Computed values

rhombohedral potassium lutetium tetrafluoride (KLuF4) (space group R-3m), (11-20) slab, slab thickness = 7.8 Å | PBEsol | avg. NN distance r_NN: 2.210 Å | film thickness measured between the outermost atomic centers: 6.320 Å | closest atom–atom distance: 2.080 Å
Mo3Te4Se2, sheet | PBE | avg. NN distance r_NN: 2.630 Å | distance between the outermost atomic planes: 3.784 Å | cell length a: 6.012 Å | average distance d_avg from Te to the 3 nearest atoms: 2.736 Å | average distance d_avg from Se to the 3 nearest atoms: 2.546 Å
trigonal AuSScSe (space group P3m1), nanosheet, N = 2 layers | PBE+D3(BJ) | avg. NN distance r_NN: 2.474 Å | distance between the outermost atomic planes: 9.861 Å | avg. interlayer spacing: 6.370 Å
Ru, (111) film, about 13 Å thick, with Pd for the outermost Ru | LDA | avg. NN distance r_NN: 2.598 Å | distance between the outermost atomic planes: 10.88 Å | nearest-neighbour separation between a substitutional atom and the host film: 2.716 Å
monoclinic ordered Hf0.5Ti0.5O2 (space group C2/m), (100) slab, slab thickness = 5.0 Å | PBEsol | avg. NN distance r_NN: 1.959 Å | film thickness measured between the outermost atomic centers: 3.832 Å | closest atom–atom distance: 1.889 Å
TiSi, (010) film, about 8 Å thick, with Hf for the outermost Ti | PBE | avg. NN distance r_NN: 2.647 Å | distance between the outermost atomic planes: 6.909 Å | nearest-neighbour separation between a substitutional atom and the host film: 2.653 Å
tetragonal Ru-Ag compound Ru3Ag (space group P4/mmm), (110) slab, slab thickness = 5.7 Å | PBEsol | avg. NN distance r_NN: 2.594 Å | film thickness measured between the outermost atomic centers: 4.014 Å | closest atom–atom distance: 2.511 Å
tetragonal CHf2N2Zr (space group I4mm), (110) slab, slab thickness = 9.1 Å | PBEsol | avg. NN distance r_NN: 2.184 Å | film thickness measured between the outermost atomic centers: 6.960 Å | closest atom–atom distance: 2.078 Å
CuAuSn (space group I4/mmm), (001) surface, 19.2 Å film | PBEsol | avg. NN distance r_NN: 2.705 Å | film thickness measured between the outermost atomic centers: 16.96 Å | closest atom–atom distance: 2.656 Å
monoclinic Cu2InAlO4 (copper indium aluminum oxide) (space group C2/m), (010) slab, slab thickness = 6.1 Å | PBEsol | avg. NN distance r_NN: 1.857 Å | film thickness measured between the outermost atomic centers: 4.739 Å | closest atom–atom distance: 1.765 Å
C54 TiGe2 (space group Fddd), (100) surface, 3.7 Å film | PBEsol | avg. NN distance r_NN: 2.522 Å | film thickness measured between the outermost atomic centers: 2.396 Å | closest atom–atom distance: 2.447 Å
trigonal ordered InAs0.5Sb0.5 (space group P3m1), (11-20) slab, slab thickness = 4.5 Å | PBE | avg. NN distance r_NN: 2.671 Å | film thickness measured between the outermost atomic centers: 3.112 Å | closest atom–atom distance: 2.621 Å
CsCl-type iron monoaluminide, (110) slab, slab thickness = 4.1 Å | PBE | avg. NN distance r_NN: 2.562 Å | film thickness measured between the outermost atomic centers: 2.791 Å | closest atom–atom distance: 2.559 Å
Al2O3 (space group R-3), (11-20) surface, 4.8 Å film | PBEsol | avg. NN distance r_NN: 1.753 Å | film thickness measured between the outermost atomic centers: 4.105 Å | closest atom–atom distance: 1.696 Å
chalcopyrite zinc tin arsenide, (110) slab, slab thickness = 8.3 Å | PBEsol | avg. NN distance r_NN: 2.480 Å | film thickness measured between the outermost atomic centers: 6.774 Å | closest atom–atom distance: 2.413 Å
α-mercurous molybdate, nanosheet, N = 2 layers | rev-vdW-DF2 | avg. NN distance r_NN: 1.917 Å | distance between the outermost atomic planes: 10.47 Å | avg. interlayer spacing: 5.933 Å
PdHfO3 (space group R-3), (11-20) surface, 8.2 Å film | PBE (remark: doubtful: the cells may differ in a second way, such as a distortion that only some of them made, so their differences needn't come from the stated change) | avg. NN distance r_NN: 2.016 Å | closest atom–atom distance: 1.907 Å
tetragonal Pt-Al compound PtAl (space group P4/mmm), (110) slab, slab thickness = 13.5 Å | PBEsol | avg. NN distance r_NN: 2.608 Å | film thickness measured between the outermost atomic centers: 11.29 Å | closest atom–atom distance: 2.535 Å
WMoSi4 (space group C2/m), (100) surface, 7.9 Å film | PBE | avg. NN distance r_NN: 2.547 Å | film thickness measured between the outermost atomic centers: 6.346 Å | closest atom–atom distance: 2.537 Å
trigonal AlGaNP (space group P3m1), (11-20) slab, slab thickness = 7.0 Å | PBEsol | avg. NN distance r_NN: 1.973 Å | film thickness measured between the outermost atomic centers: 6.348 Å | closest atom–atom distance: 1.802 Å
rhombohedral CSSiZn (space group R3m), nanosheet, N = 3 layers | PBE+D3(BJ) | avg. NN distance r_NN: 1.955 Å | distance between the outermost atomic planes: 15.01 Å | avg. interlayer spacing: 5.915 Å
β-V2O5 (space group P21/m), sheet, 2 layers | PBE+D3(BJ) | avg. NN distance r_NN: 1.705 Å | distance between the outermost atomic planes: 14.40 Å | avg. interlayer spacing: 7.312 Å
β-tin nitride, (0001) slab, slab thickness = 8.6 Å | r²SCAN | avg. NN distance r_NN: 2.009 Å | film thickness measured between the outermost atomic centers: 7.603 Å | closest atom–atom distance: 1.951 Å
monoclinic Pt-Pd-Cu compound PtPdCu2 (space group C2/m), (010) slab, slab thickness = 5.5 Å | PBE | avg. NN distance r_NN: 2.581 Å | film thickness measured between the outermost atomic centers: 4.166 Å | closest atom–atom distance: 2.550 Å